DFT results

DFT (r2SCAN) gives tetragonal La4RhIn3 (space group P4/mmm) a real dielectric function ε1(633 nm) of -2.3 and an imaginary permittivity ε″ at 633 nm of 22.
DFT (r2SCAN) gives β′-europium molybdate a net magnetization of 0.7 μ_B/atom.
r²SCAN+rVV10 predicts that orthorhombic La7C2Bi3 (space group Cmmm) has a mean imaginary part of the interband dielectric function from 800 to 2500 nm of 20.
r²SCAN+rVV10 gives orthorhombic BaAu2InSe4 (space group I222) a heat of formation of -0.8 eV atom⁻¹.